DFT results

[LDA] LuAu4 [I4/m], (110) slab, d_slab = 14.1 Å: work function = 5.20 eV
[PET-OMat-S (machine-learned potential)] Ti2NbIn [Cmcm] (remark: without LO-TO splitting): top optical phonon = 258 cm-1
[SCAN+rVV10] Pt3Pd2Cu [P-3m1]: calculated band gap = 0.00 eV
[SevenNet-l3i5 (machine-learned potential)] CrB-type yttrium monosilicide [Cmcm], germanium at the silicon position (Ge_Si), 1 in every 16 substituted: substitution energy = -0.07 eV
[HSE06] Sc2Fe3Cu [P63/mmc], (10-10) slab, d_slab = 8.3 Å: work function = 3.21 eV
[HSE06] BaEu2NiO5 [Immm], (100) slab, d_slab = 3.8 Å: net moment = 1.56 μB/atom
[LDA] KN2O2SF5 [P21/m], hydrogen at the oxygen position (H_O) (2-fold site), 1 in every 8 substituted: net spin moment of the cell = 1 μB, largest spin moment on one atom = 0.555 μB
[r2SCAN] Ga3Al3P4As2 [P-4m2], Sn substituting for Ga (next to 4 As), 1 in 12: calculated widest gap near the Fermi level = 1.442 eV, calculated gap between filled and empty levels = 0.000 eV
[HSE06] Zn3STe2 [Imm2]: lattice constant a = 4.181 Å, lattice constant b = 12.54 Å, lattice constant c = 5.880 Å, density = 5.205 g/cm³, mean distance to the nearest neighbour = 2.460 Å, shortest distance between two atoms = 2.353 Å
[HSE06] MgIn2As2, thin (10-10)-oriented layer, film thickness ~10 Å, plane indexed on the ordered lattice, Al replacing the outermost In atoms: work function = 4.85 eV
[PET-MAD-S 1.6 (machine-learned potential)] AgCu3 [P4/mmm], neutral copper-site vacancy (V_Cu) (next to 12 Cu), copper-rich, 32 atoms/cell: defect formation energy = 1.15 eV
[PET-OMat-S (machine-learned potential)] LaYPd4Al2 [P-6m2], neutral Pd vacancy (10-fold site), 32-atom cell, from the pure elements: defect formation energy = 1.90 eV